Task: estimate the DFT-HSE06 result for Hf2ZrAl6 (space group #191).
Answer: mean density of states in a window of roughly ±0.2 eV centred on EF 0.371 states/eV per atom

Q: What does SG4 give for TaNb2W2Mo (space group Cmmm)?
A: The mean density of states in a window of roughly ±0.2 eV centred on EF is 0.677 states/eV per atom, the isotropic shear modulus μ (Hill approximation) is 90.02 GPa, the Young's modulus (Voigt–Reuss–Hill average) is 241.1 GPa, the Poisson's ratio (Voigt–Reuss–Hill average) is 0.339, the vL (polycrystal) is 5.145 km s⁻¹ and the vt (polycrystal) is 2.537 km s⁻¹.

Q: What does DFT-HSE06 give for ordered Sn0.375Ge0.625 (space group #215)?
A: The mean density of states in a window of roughly ±0.2 eV centred on EF is 0.036 states/eV per atom.

Task: estimate the TPSS result for ordered Mg0.5Cd0.5Cu (space group #139) (at the lattice parameters of MgAgCu2).
Answer: mean density of states in a window of roughly ±0.2 eV centred on EF 0.290 states/eV per atom and mean magnitude of the group velocity on the Fermi surface 10.83 10⁵ m/s

Q: What does DFT (LDA) give for Mg2GaSi (space group #38) (-2.25% axial strain in the [100] direction)?
A: The mean density of states in a window of roughly ±0.2 eV centred on EF is 0.222 states/eV per atom, the mean magnitude of the group velocity on the Fermi surface is 8.353 10⁵ m/s, the total energy per atom referenced to zero strain is 3.825 meV atom⁻¹ and the uniaxial stress (tension positive) is -3.001 GPa.

Task: estimate the DFT-r2SCAN result for TaWSe2Te2 (space group #156) (-1% (0001) biaxial strain).
Answer: mean density of states in a window of roughly ±0.2 eV centred on EF 0.472 states/eV per atom

Q: What does N12 give for Y2ZrN3 (space group #139)?
A: The mean density of states in a window of roughly ±0.2 eV centred on EF is 0.184 states/eV per atom.

Q: What does DFT (LDA) give for MgYSn2 (space group #123)?
A: The mean density of states in a window of roughly ±0.2 eV centred on EF is 0.455 states/eV per atom and the mean magnitude of the group velocity on the Fermi surface is 7.019 10⁵ m/s.

Q: What does DFT-HSE06 give for Cu2Al (space group #129)?
A: The mean density of states in a window of roughly ±0.2 eV centred on EF is 0.286 states/eV per atom.

Task: estimate the DFT-PBEsol result for MnFe2Si (space group #225) (+1.5% axial strain in the [001] direction).
Answer: mean density of states in a window of roughly ±0.2 eV centred on EF 0.957 states/eV per atom, mean magnitude of the group velocity on the Fermi surface 1.360 10⁵ m/s, spin polarisation of the electronic states near the Fermi level 97.81 %, largest on-site spin moment 2.401 μ_B, total energy per atom referenced to zero strain 0.030 meV atom⁻¹ and uniaxial stress (tension positive) 0.629 GPa

Task: estimate the DFT-PBEsol result for ZnZrIrNi (space group #216) (at the lattice parameters of MgZrIrNi).
Answer: mean density of states in a window of roughly ±0.2 eV centred on EF 0.654 states/eV per atom and mean magnitude of the group velocity on the Fermi surface 4.226 10⁵ m/s

Q: What does SCAN give for WFe2Ni (space group #123) (under 7.5 GPa pressure)?
A: The mean density of states in a window of roughly ±0.2 eV centred on EF is 0.458 states/eV per atom, the mean magnitude of the group velocity on the Fermi surface is 3.997 10⁵ m/s, the spin polarisation of the electronic states near the Fermi level is -58.02 % and the largest on-site spin moment is 1.572 μ_B.

Task: estimate the SCAN result for NbRhAl2 (space group #123).
Answer: mean density of states in a window of roughly ±0.2 eV centred on EF 0.345 states/eV per atom and mean magnitude of the group velocity on the Fermi surface 5.405 10⁵ m/s

Task: estimate the r²SCAN-L result for Zr2NbAg (space group P4/mmm).
Answer: mean density of states in a window of roughly ±0.2 eV centred on EF 1.050 states/eV per atom and mean magnitude of the group velocity on the Fermi surface 3.344 10⁵ m/s

Task: estimate the DFT-HSE06 result for MgCuPdZn (space group #216).
Answer: mean density of states in a window of roughly ±0.2 eV centred on EF 0.268 states/eV per atom and mean magnitude of the group velocity on the Fermi surface 12.75 10⁵ m/s

Q: What does SG4 give for Sn5GeSi3C (space group Cm) (at 0.5 GPa)?
A: The mean density of states in a window of roughly ±0.2 eV centred on EF is 0.069 states/eV per atom.